Simulation summary

Ga4O3(BO3)2 [C2/m]
functional: r2SCAN shifted to the HSE06 gap
E_onset (direct absorption, α = 1/μm): 5.76 eV
computed offset of the absorption onset above the band gap: 0.44 eV
E_onset (direct absorption, α = 10/μm): 6.89 eV
coefficient of direct absorption for 589 nm light: 0.00 per μm
ideal solar cell efficiency for a 0.5 μm thick absorber with direct absorption only: 0.0 %

Rb2BaH4 [I-42d]
functional: DFT-r2SCAN
formation energy per atom: -0.39 eV per atom